Simulation summary

amorphous Ga-Zn-O with Ga:Zn = 1:2, Zn atom (bonded to 4 O; 3.81 Å from the defect) at an O vacancy (charge 0; the missing O was bonded to 1 Ga and 3 Zn; nearest metals Zn at 1.4 Å, Ga at 1.7 Å, Zn at 1.9 Å, Zn at 2.4 Å and Zn at 3.4 Å) | r²SCAN (remark: not checked against measurements; a learned potential made the glass; with the core hole its sign may differ) | Zn 1s binding energy shift in the initial-state approximation, relative to the Zn mean in the pristine film: -0.11 eV | defect-induced initial-state shift in the Zn 1s binding energy of the same atom: -0.01 eV
α-cristobalite SiO2(101) with 4.9 single silanols per nm², surface O atom (bonded to Si, and to W of the adsorbate; 0.4 Å below the adsorbate-free surface's top heavy atom) beside the adsorbed product of the step O-WCl3(OH)* + H2O → O-WCl2(OH)2* + HCl (earlier: WCl5 binds at O-H and loses Cl as HCl, then H2O replaces the grafted group's Cl with OH, releasing HCl), coverage 0.61 per nm² | HSE06 ΔSCF on r2SCAN+rVV10 geometries (remark: its lab check passed, but had no case like this; the product may have lower forms) | O 1s binding energy (referenced to the vacuum level of the adsorbate-free surface, calibrated to one measured line): 537.52 eV | EB(O 1s) − EB(substrate O 1s): -0.43 eV
Ni(CH3NC(CH3)NCH2) adsorbed on Ni/Si-terminated NiSi(010) (axes b < a < c) | rev-vdW-DF2 | r(Ni–N) within the adsorbate: 1.91 angstrom
hydroxylated monoclinic HfO2(001), with 7.6 bridging OH per nm², band of the O-H stretch of hydrogen-bonded OH bonded to two Hf (3 modes per cell) at the reacting site before the step O-H* + MoO2Cl2 → O-MoO2Cl* + HCl, 1.1 nm² cell | GGA-PBEsol (remark: not checked against measurements; rough, from few k-points) | IR intensity per cell summed over both in-plane directions: 4000 km/mol
extra O atom at an interstitial site near the amorphous ZrO₂/amorphous Al₂O₃ interface, 5.1 Å into the amorphous Al2O3 from interface 2, bonded to 2 O at charge +2, bonded to 3 Al at charge -2 | r²SCAN (remark: one site in one model; the defect moves or rebonds away from this site; not converged with the cell's size; the same calculation in HSE06 missed its lab check) | 0/-2 trap level above the valence band edge of amorphous ZrO₂: 1.13 eV
N-adsorbed Ru(101̄0) (θ = 17.4 N/nm², initially adsorbate-free surface), 0.92 nm² cell | r2SCAN+rVV10 (remark: a rebuilt layer, which a real surface needn't reach; r2SCAN+rVV10's magnetism here may be an artefact) | mean net atomic charge (Bader) before modification, surface Ru that gains 1 added N neighbors: 0.00 e | mean Bader charge of surface Ru bonded to 1 added N, after modification: 0.21 e | initial mean bond distance to back-bonded Ru neighbors, intact bonds, for surface Ru that takes up 1 added N: 2.654 angstrom | average length of the unbroken Ru–Ru back bonds after surface modification, for surface Ru atoms with 1 added N attached: 2.713 angstrom
Ni₃Si in Pm3̄m, Mn in solid solution, rich limits set by the pure elements or spontaneous vacancies, ignoring other compounds | PBEsol on r2SCAN geometries (remark: the same calculation in r2SCAN missed its lab check; this route is in doubt) | activation energy for Ni-vacancy-mediated diffusion at equilibrium under Ni-rich conditions, referenced to the most stable site: 3.25 eV | activation energy for Ni-vacancy-mediated diffusion at equilibrium under Si-rich conditions, referenced to the most stable site: 2.09 eV
reaction of H₃O⁺(aq) with the SiO₂ model cluster SiF₃-OSiH₃ that hydrolyzes the Si–O bond, 4 further explicit waters, etchant at 1 mol/L, associative path | LC-ωPBE-D3(BJ)/SMD//B3LYP-D4 (remark: this method missed its lab check; probably too high, as the hydronium must stay beside the bond) | Gibbs energy ΔG of the post-reactive complex relative to the reactants at infinite separation (25 °C): 47.1 kJ mol⁻¹
gas-phase reaction SiCl₂(NH₂)₂ + NH₃ → SiCl(NH₂)₃ + HCl | CCSD(T)//ωB97X-D3(BJ) (remark: the same calculation in ωB97M-V missed its lab check on activation energies; the saddle lies below the separated products) | enthalpy of activation at 298 K (singlet pathway, from separated reactants): 10.6 kJ mol⁻¹
the reaction Hf(Cp)* + H* → Hf* + CpH* on Hf/N-terminated HfN(100) | harmonic transition-state theory on RPBE//rev-vdW-DF2 (remark: a lower minimum lies just before the saddle; only an estimate, as no saddle converged) | log₁₀(k1/s⁻¹), forward step, per site with θ = 1 for each adsorbed reactant, T = 200 °C: -18.2 | log₁₀(k1/s⁻¹), forward step, per site with θ = 1 for each adsorbed reactant, T = 300 °C: -12.8 | log₁₀(k1/s⁻¹), forward step, per site with θ = 1 for each adsorbed reactant, T = 400 °C: -9.0
wurtzite AlN with Zn on 8.33% of the cation sites and Ti on 8.33% of the cation sites, (0001) film at +2% biaxial strain, one quasi-random Al40Zn4Ti4N48 cell, lowest unconstrained path found for polarization reversal in 48 formula units | GGA-PBEsol (remark: not checked against measurements) | energy barrier to polarisation reversal, ΔEb: 69.9 meV per formula unit
ordered AlSb₀.₁₂₅As₀.₈₇₅ in F4̄3m, Se atom occupying an As lattice site (SeAs), an ordered alloy, on the 24g site with 4 Al neighbours at a mean 2.47 Å | HSE (remark: this method missed its lab check) | most positive stable charge state: 1 e | lowest stable net charge: 0.00 e
reaction Ir(Cp)* + H* → Ir* + CpH* on Ir(100) | RPBE//rev-vdW-DF2 (remark: only an estimate, as no saddle converged) | activation energy relative to the separately adsorbed reactants: 2.54 eV
loss of H⁺ and H₂O from [Sn(C₃H₃O₄)(H₂O)₃]⁺ to give [Sn(C₃H₂O₄)(H₂O)₂] in water, ligand, in any protonation state: malonate | ωB97M-V/SMD//B3LYP-D4 with 12 explicit outer waters plus a DLPNO-CCSD(T) correction found without them (remark: the same calculation in ωB97M-V/SMD missed its lab check; the method's mean absolute error on like measurements is 1.9 log units) | ionisation constant pKa at 25 °C: 0.9
fluorinated wz-ZnO(101̄0), 11.9 F nm⁻², ligand transfer F* + BF2Cl → Cl* + BF3, which hands Cl to a top Zn atom (originally bonded to 4 F and 1 O), 1.34 nm² cell | ωB97M-V//r2SCAN+rVV10 (remark: r2SCAN+rVV10 missed its lab check on barriers; no saddle was found; the barrier from the intact adsorbed state is unknown; the surface is metastable, as it has a lower form) | overall energy barrier, desorption included (largest energy rise from any state to any later state): 0.86 eV
W(110)/wz-Al₀.₆₇Sc₀.₃₃N(0001)/W(110) heterostructure under short-circuit conditions, 8 cation planes thick, ordered alloy with zigzag chains of the rarer cation, bcc W strained to fit the film, abrupt single-domain model, with 1 N added for each outermost cation at its top interface, polarized away from the top interface, at the interface that the polarization points away from | r2SCAN+rVV10 (remark: not checked against measurements; an electrode reconstructed) | areal density of contacts between nitrogen in the film and tungsten in the electrode: 43.4 per nm² | closest N(film)···W(electrode) contact: 1.85 angstrom | mean contact distance between the film's nitrogen and the electrode's tungsten atoms: 2.04 angstrom | areal density of contacts between scandium in the film and tungsten in the electrode: 6.0 per nm² | closest Sc(film)···W(electrode) contact: 3.07 angstrom | mean contact distance between the film's scandium and the electrode's tungsten atoms: 3.28 angstrom
AuAl₂ in Fm3̄m, Ir atom occupying an Al lattice site (IrAl), rich limits set by the pure elements or spontaneous vacancies, ignoring other compounds | RPBE on r2SCAN geometries (remark: not checked against measurements) | dissolution energy of Ir from bulk Ir (Au-rich): 0.83 eV | dissolution energy of Ir from bulk Ir (Al-rich): 1.45 eV
Cu in Fm3̄m, Nb randomly substituted for Cu, 5.8 per 100 lattice sites, atoms at rest, averaged over directions | PBEsol + Kubo-Greenwood | ρ_res: 88.7 uOhm cm | residual resistivity per unit defect concentration: 15 μΩ cm per % of sites
W_Ni at the Σ3 (111)[11̄0] STGB in CsCl-type NiAl, one solute atom per 0.57 nm² | r²SCAN (remark: not checked against measurements; the fracture surfaces are metastable) | surface binding energy of the solute with respect to a substitutional site in bulk NiAl, most stable site on either fracture surface, negative for binding: -0.62 eV
InSb (F-43m) with Zn on 3.12% of the In sites (4.5×10²⁰ cm⁻³), periodic array of neutral dopants, at the undoped r2SCAN+rVV10 lattice, no spin-orbit coupling | LAK on r2SCAN geometries (remark: not checked against measurements) | distance of EF below the VB edge: 0.195 eV | conduction band edge energy measured from the Fermi level: 0.537 eV
MoBr₂ adsorbed on Br-precovered Mo(110) with 6.2 Br atoms per nm², 1.12 nm² cell | optB88-vdW//rev-vdW-DF2 (remark: the same calculation in rev-vdW-DF2 missed its lab check on clean surfaces) | formation energy relative to Mo(s), HBr(g) and H₂(g): -1.47 eV | ΔΔE_ads vs. clean surface (positive = weaker binding): 1.94 eV
second saddle point along the aqueous acid-hydrolysis pathway for Si-O bond scission in SiF₃-OSi(OH)₃ by H₃O⁺ (SiO₂ cluster model), 1 further explicit water, etchant at 1 mol/L, associative path; at this point: 2 H transfers | ωB97M-V/SMD//B3LYP-D4 | Si–O(leaving group) Wiberg bond index: 0.52 | intrinsic atomic orbital (IAO) charge on the Si center: 2.08 e | leaving O atom charge (IAO): -0.92 e
TiSi₂ in Fddd, freestanding 1.24 nm (010) film, with a the shortest axis and c the longest, 18 atomic layers, both faces Si-terminated and cut 0.72 Å above the next Ti layer, with 4.9 O atoms/nm² adsorbed in an ordered layer on the top face, 300 K, current along [100] | PBEsol on rescaled r2SCAN geometries (remark: not checked against measurements) | conductance per unit width in the ballistic limit (Fermi energy shifted by -0.2 eV): 8.45 G₀/nm | conductance per unit width in the ballistic limit (Fermi energy shifted by -0.1 eV): 8.90 G₀/nm | conductance per unit width in the ballistic limit (Fermi energy shifted by +0.1 eV): 7.80 G₀/nm | conductance per unit width in the ballistic limit (Fermi energy shifted by +0.2 eV): 6.86 G₀/nm
reactant complex of the gas-phase abstraction Co(tmeda)Cl2 + O → Co(CH3N(CH2)CH2CH2N(CH3)CH3)Cl2 + OH, quartet; tmeda: tetramethylethylenediamine | ωB97X-D3(BJ) | entropy minus the summed entropies of the isolated reactants, all at 1 bar and 298 K: -153.3 J/(mol K) | r_Co–O (extra reactant–reactant bond): 1.65 angstrom | Mayer bond order of the extra cobalt–oxygen bond connecting the two reactant fragments: 1.43 | overall charge on the first reactant's atoms by Hirshfeld (stockholder) partitioning: 0.21 e | excess of spin-up over spin-down electrons on the first reactant's atoms: 2.01